Calculated properties

Q: What does rev-vdW-DF2 give for Mg3Y3CuGe2 (magnesium yttrium copper germanide) [P-62m]?
A: The average DOS within approximately ±0.4 eV of the Fermi level is 0.389 states/eV per atom.

Task: estimate the r2SCAN result for Pb substituting for Mo in MoFe2Al [Fm-3m] (1 in 8) (remark: not the ground state; doubtful).
Answer: average DOS within approximately ±0.4 eV of the Fermi level 0.648 states/eV per atom, degree of spin polarisation around EF -10.53 %, total spin magnetic moment of the cell 2.179 Bohr magnetons and maximum local spin moment 1.298 Bohr magnetons

Q: What does HSE06+D3 give for a nanosheet of VCdI4 (vanadium cadmium iodide) [C2/m] (layer count 2)?
A: The theoretical VBM–CBM gap is 2.45 eV.

Task: estimate the LDA result for the (100) surface of ZrSnO4 [I-4m2] (4.0 Å film).
Answer: EA 5.11 eV

Q: What does r2SCAN+SOC give for magnesium substituting for indium (8-fold site) in La-Ru-In compound La9Ru4In5 [I4/mmm] (1 of 10 replaced) (remark: doubtful: it includes the strain energy of another functional's geometry)?
A: The substitution energy is 1.35 eV.

Task: estimate the HSE06 result for the (111) face of L12-ordered CoPt3 (4.4 Å thin film).
Answer: work function φ 5.30 eV

Task: estimate the PBEsol result for C2 Mo1 N2 Zr3 [Cm].
Answer: minimum optical phonon frequency ω_min at the Γ point (imaginary modes negative) 137.0 cm-1

Q: What does r2SCAN+SOC give for niobium substituting for copper (site 2 of 2) in famatinite-type Cu3AsSe4 (1 of 15 replaced) (remark: doubtful: it includes the strain energy of another functional's geometry)?
A: The substitution energy is -0.81 eV.

Q: What does r2SCAN give for the (100) surface of CaAu2Si2 [I4/mmm] (10.8 Å film)?
A: The average DOS within approximately ±0.2 eV of the Fermi level is 0.366 states/eV per atom.

Q: What does PBEsol give for Mn substituting for Sc in Sc2Ru3Ni [R-3m] (1 in 8)?
A: The average DOS within approximately ±0.4 eV of the Fermi level is 0.860 states/eV per atom, the degree of spin polarisation around EF is 1.89 %, the total spin magnetic moment of the cell is 4.427 Bohr magnetons and the maximum local spin moment is 3.843 Bohr magnetons.

Q: What does PBEsol give for the (100) face of ordered Mg0.2Cd0.8Se [I-4] (19.1 Å thin film)?
A: The theoretical minimum vertical band gap is 0.649 eV.

Task: estimate the r2SCAN result for the Co-Ni-Ga compound Co2NiGa3 [P4/mmm].
Answer: lattice constant a 2.773 angstrom and c 9.103 angstrom

Task: estimate the mBEEF result for O12 Se4 Te1 Ti1 [P-1].
Answer: absorption edge at α = 10 μm⁻¹ 3.281 eV, spectral reflectance at 589 nm 16.92 %, refractive index at a wavelength of 589 nm 2.397, absorption index k at 589 nm 0.002, refractive index at a wavelength of 193 nm 1.901 and absorption index k at 193 nm 1.256

Task: estimate the PBEsol result for the (100) face of Rh-Pd compound RhPd3 [I4/mmm] (7.7 Å thin film) (remark: doubtful: the average over energy may be far from the value at the Fermi level itself, and can even change the other way).
Answer: average DOS within approximately ±0.2 eV of the Fermi level 1.895 states/eV per atom

Task: estimate the MACE-MPA-0 (machine-learned potential) result for the Nb-Ni-Pt compound Nb8NiPt3 [I4mm].
Answer: polycrystalline shear wave velocity 2.488 km s⁻¹ and ΘD (elastic) 324.4 K

Q: What does optB88-vdW give for the (11-20) face of Sc3C (scandium carbide) [R-3m] (9.8 Å thin film) (remark: doubtful: it includes the strain energy of another functional's geometry)?
A: The surface formation energy is 1.55 J/m2.

Task: estimate the HSE06 result for a neutral magnesium-on-calcium antisite in Ca2MgZn4Ge3 (calcium magnesium zinc germanide) [P-4m2] (30-atom simulation cell).
Answer: average DOS within approximately ±0.4 eV of the Fermi level 0.174 states/eV per atom

Q: What does r2SCAN give for Ca3MgS4 (calcium magnesium sulfide) [Cmmm]?
A: The E_f is -2.23 eV atom⁻¹.

Q: What does DD-r2SCANH give for Pb2TiSnO6 (lead titanium tin oxide) [P4/mmm]?
A: The theoretical VBM–CBM gap is 3.92 eV.

Task: estimate the r2SCAN+rVV10 result for the Co-Ni-Cu compound Co3NiCu4 [Amm2].
Answer: average DOS within approximately ±0.4 eV of the Fermi level 0.716 states/eV per atom, degree of spin polarisation around EF -60.79 % and maximum local spin moment 1.960 Bohr magnetons

Q: What does HSE06 give for a neutral Pd vacancy (next to 4 Ga, 2 Mg and 6 Pd) in MgPd5Ga2 [I4/mmm] (32-atom cell, from the pure elements) (remark: doubtful: it includes the strain energy of another functional's geometry)?
A: The energy of formation is 1.76 eV.

Task: estimate the LDA result for Li8Be4SnGe3 [P-43m].
Answer: cell volume per atom 12.3 Å3/atom

Task: estimate the HSE06 result for Ba3 In1 O9 Sb2 [P-3m1].
Answer: average DOS within approximately ±0.4 eV of the Fermi level 0.046 states/eV per atom, modulus of rigidity (Hill average) 83.40 GPa, Hill-averaged Young's modulus 209.6 GPa, C11 255.3 GPa, C12 88.79 GPa and C13 88.05 GPa

Task: estimate the r2SCAN result for a neutral vacancy on the gallium sublattice (site 2 of 3) in As5 Ga6 P1 [C2] (36-atom simulation cell).
Answer: mean radial displacement of the defect's first coordination shell (positive outward) -0.230 angstrom and largest host-atom relaxation distance 0.281 angstrom

Task: estimate the HSE06 result for a nanosheet of SnZrO3 (tin zirconium oxide) [R-3] (layer count 2).
Answer: ionization energy 5.49 eV

Q: What does r2SCAN give for the (010) surface of CsK2Br3 [Immm] (10.3 Å film)?
A: The surface formation energy is 0.10 J/m2.

Task: estimate the r2SCAN+D3(BJ) result for a nanosheet of ordered MoSe0.5Te1.5 [Pm] (1 ML) (remark: doubtful).
Answer: work function φ 4.53 eV

Task: estimate the LDA result for the (010) face of ordered Rb0.5K0.5PtO2 [Amm2] (9.5 Å thin film).
Answer: theoretical VBM–CBM gap 0.00 eV

Task: estimate the r2SCAN result for a neutral niobium-on-germanium antisite (next to 8 Ge, 2 Nb, 1 Si and 3 Ti) in Ge5 Nb1 Si3 Ti3 [P2] (36-atom simulation cell).
Answer: average DOS within approximately ±0.4 eV of the Fermi level 0.356 states/eV per atom

Task: estimate the PBEsol result for a neutral indium-on-aluminum antisite in Y-In-Al compound Y5InAl2 [Fmmm] (32-atom simulation cell).
Answer: average DOS within approximately ±0.4 eV of the Fermi level 1.142 states/eV per atom

Task: estimate the SCAN result for a neutral Zr interstitial in Sc2ZrGaN [P4/mmm] (30-atom cell, from the pure elements) (remark: doubtful: it includes the strain energy of another functional's geometry).
Answer: energy of formation 3.99 eV

Q: What does HSE06 give for beta-cristobalite silicon dioxide [I-42d]?
A: The bulk modulus K is 26 GPa.
Measurements on SiO2 (amorphous, fused quartz) find a bulk modulus of 36.9 GPa (293 K).